Compound  Case  Theory  Remark  Defect charge q stable over the whole In0.5Ga0.5As bandgap [e]
V_As–H complex near the Al2O3/cation-terminated In0.5Ga0.5As(001) interface  2.0 Å below interface 1 on the In0.5Ga0.5As side, top Al2O3/cation-terminated In0.5Ga0.5As(001) interface  TASK  one site in one model; shallow levels aren't counted; includes a wider rearrangement of the stack  0.00